Calculated properties

CsF$_5$MnNa (Amm2, #38) by r²SCAN+U => calculated E$_g$^dir 2.33 eV
AgCl$_6$Cs$_2$Mo (Fm-3m, #225) by DFT (PBE) => largest atomic magnetic moment 2.02 μ_B, volume magnetization μ$_{0M}$ 0.00 T, ferromagnetic stabilization energy relative to the lowest competing magnetic order -4 meV per magnetic atom
CoFe2O4 (Imma) by HSE06 hybrid DFT => HSE06 band gap 1.79 eV
A15 V3Sb (Pm-3n) by r2SCAN meta-GGA => enthalpy of formation -0.28 eV atom⁻¹